{"compound": "fcc Ir(111) / Si-terminated fluorite NiSi2(111) junction", "system": "stacking from bottom to top, 13:7 coincidence cell, strain ≤ 1.4%, close-packed rows rotated by 5° from one crystal to the next", "method": "PBEsol with spin–orbit coupling + Landauer transport", "remark": "the same calculation in r2SCAN missed its lab check on sharp joins of pure metals; an idealized interface", "specific resistance [fΩ m²]": 2.10, "mean electron reflection probability (incident from the lower Ir) [%]": 82.0, "mean electron reflection probability (incident from the upper NiSi2) [%]": 51.5, "Landauer conductance per area [×10¹⁵ S/m²]": 0.3173}
{"compound": "fcc Cu(111) / L12 Al3Li(111) junction", "system": "stacking from bottom to top, 19:4 coincidence cell, strain ≤ 1.3%, close-packed rows rotated by 23° from one crystal to the next", "method": "LAK + Landauer transport", "remark": "the same calculation in r2SCAN missed its lab check on sharp joins of pure metals; an idealized interface; a layer is distorted or partly rebuilt", "specific resistance [fΩ m²]": 0.504, "mean electron reflection probability (incident from the lower Cu) [%]": 39.8, "mean electron reflection probability (incident from the upper Al3Li) [%]": 27.2, "Landauer conductance per area [×10¹⁵ S/m²]": 0.6651}
{"compound": "Σ37 (743)[-111] symmetric tilt grain boundary in fcc Al", "method": "PBEsol + Landauer transport", "remark": "the same calculation in r2SCAN missed its lab check", "specific resistance [fΩ m²]": 0.311, "mean electron reflection probability [%]": 31.7, "Landauer conductance per area [×10¹⁵ S/m²]": 1.018}
{"compound": "Ir(111)/Mo(110)/Ir(111) heterostructure (fcc/bcc/fcc, 2 atomic planes of Mo)", "system": "films in order from the bottom, supercell of 15/14/15 surface cells, strained ≤ 1.4% to match, close-packed rows of each film at 11° then 11° to those of the film below, no misorientation between the two leads", "method": "PBEsol with spin–orbit coupling + Landauer transport", "remark": "the same calculation in r2SCAN missed its lab check on sharp joins of pure metals; an idealized interface; a layer is distorted or partly rebuilt; a lower structure may exist", "specific resistance [fΩ m²]": 1.56, "mean electron reflection probability [%]": 73.8, "Landauer conductance per area [×10¹⁵ S/m²]": 0.4718}
{"compound": "the MnP-type NiSi(010) / CsCl-type IrAl(110) junction", "system": "listed from the bottom up, matched at 4:9 surface cells, strained by up to 1.9%, each crystal's close-packed rows turned from the last one's by 9°", "method": "r2SCAN + Landauer transport", "remark": "this method missed its lab check on sharp joins of pure metals; an idealized interface", "specific resistance [fΩ m²]": 4.39, "mean electron reflection probability (incident from the lower NiSi) [%]": 74.2, "mean electron reflection probability (incident from the upper IrAl) [%]": 51.4, "Landauer conductance per area [×10¹⁵ S/m²]": 0.1429}
{"compound": "(102)[010] symmetric tilt GB in C11b-structure WSi2", "method": "LAK + Landauer transport", "remark": "the same calculation in r2SCAN missed its lab check on pure metals' clean boundaries; a lower structure may exist; sensitive to the cell, as the crystal has few channels", "specific resistance [fΩ m²]": 9.81, "mean electron reflection probability [%]": 59.2, "Landauer conductance per area [×10¹⁵ S/m²]": 0.06034}
{"compound": "Σ53 (6-41)[11-2] symmetric tilt grain boundary in bcc W", "method": "r2SCAN + Landauer transport", "remark": "this method missed its lab check; may not be converged", "specific resistance [fΩ m²]": 1.30, "mean electron reflection probability [%]": 52.0, "Landauer conductance per area [×10¹⁵ S/m²]": 0.3990}
{"compound": "asymmetrical [110] tilt boundary (-6 6 5)∥(-7 7 1) (24.7° misorientation) in RuAl with the CsCl structure", "method": "PBEsol + Landauer transport", "remark": "the same calculation in r2SCAN missed its lab check on pure metals' clean boundaries", "specific resistance [fΩ m²]": 1.09, "mean electron reflection probability (incident from the (-6 6 5) grain) [%]": 60.3, "mean electron reflection probability (incident from the (-7 7 1) grain) [%]": 59.8, "Landauer conductance per area [×10¹⁵ S/m²]": 0.5486}
{"compound": "C54 TiSi2(001) / 4 atomic planes of bcc Ta(110) / bcc Mo(110) junction", "system": "bottom layer first, surface-cell ratio 6:15:16, strain ≤ 4%, close-packed rows twisted 1° at the lower interface and 0° at the upper, axes ordered a < b < c", "method": "r2SCAN + Landauer transport", "remark": "this method missed its lab check on sharp joins of pure metals; an idealized interface", "specific resistance [fΩ m²]": 2.73, "mean electron reflection probability (incident from the lower TiSi2) [%]": 54.4, "mean electron reflection probability (incident from the upper Mo) [%]": 78.5, "Landauer conductance per area [×10¹⁵ S/m²]": 0.2435}
{"compound": "Σ31 (651)[-111] symmetric tilt grain boundary in bcc Mo", "method": "LAK + Landauer transport", "remark": "the same calculation in r2SCAN missed its lab check", "specific resistance [fΩ m²]": 0.656, "mean electron reflection probability [%]": 42.5, "Landauer conductance per area [×10¹⁵ S/m²]": 0.6478}
{"compound": "Σ59 (7-13)[11-2] symmetric tilt grain boundary in fcc Cu", "method": "PBEsol + Landauer transport", "remark": "the same calculation in r2SCAN missed its lab check", "specific resistance [fΩ m²]": 0.149, "mean electron reflection probability [%]": 14.6, "Landauer conductance per area [×10¹⁵ S/m²]": 0.9824}
{"compound": "two hcp ruthenium(0001) electrodes joined by 28.1 oxygen atoms per square nanometre", "system": "listed in order from bottom to top, close-packed rows aligned in plane", "method": "PBEsol + Landauer transport", "remark": "the same calculation in r2SCAN missed its lab check on sharp joins of pure metals; an idealized interface; tunneling, so only an order of magnitude; a lower structure may exist", "specific resistance [fΩ m²]": 223, "mean electron reflection probability [%]": 99.7, "Landauer conductance per area [×10¹⁵ S/m²]": 0.004465}
{"compound": "Al-rich antiphase boundary on (1 1 1) with displacement vector 1/2[1 0 0] in fluorite AuAl2", "method": "PBEsol with spin–orbit coupling + Landauer transport", "remark": "the same calculation in r2SCAN missed its lab check on pure metals' clean boundaries", "specific resistance [fΩ m²]": 0.833, "mean electron reflection probability [%]": 37.0, "Landauer conductance per area [×10¹⁵ S/m²]": 0.4436}
{"compound": "MnP-type NiSi(010) / C11b MoSi2(110) junction", "system": "stacking from bottom to top, 5:8 coincidence cell, strain ≤ 2.4%, close-packed rows rotated by 2° from one crystal to the next", "method": "PBEsol + Landauer transport", "remark": "the same calculation in r2SCAN missed its lab check on sharp joins of pure metals; an idealized interface; sensitive to the cell, as the crystal has few channels; a lower structure may exist", "specific resistance [fΩ m²]": 13.4, "mean electron reflection probability (incident from the lower NiSi) [%]": 90.5, "mean electron reflection probability (incident from the upper MoSi2) [%]": 54.3, "Landauer conductance per area [×10¹⁵ S/m²]": 0.05413}
{"compound": "Σ13 (320)[001] symmetric tilt grain boundary in bcc Nb", "method": "PBEsol + Landauer transport", "remark": "the same calculation in r2SCAN missed its lab check", "specific resistance [fΩ m²]": 0.488, "mean electron reflection probability [%]": 48.1, "Landauer conductance per area [×10¹⁵ S/m²]": 0.9864}
{"compound": "TiSi2(001)/Cl/TiSi2(001) sandwich structure (C54 TiSi2, 6.8 Cl atoms per nm²)", "system": "layers listed bottom to top, close-packed rows aligned, a < b < c setting", "method": "r2SCAN + Landauer transport", "remark": "this method missed its lab check on sharp joins of pure metals; an idealized interface; a lower structure may exist", "specific resistance [fΩ m²]": 12.7, "mean electron reflection probability [%]": 87.2, "Landauer conductance per area [×10¹⁵ S/m²]": 0.06885}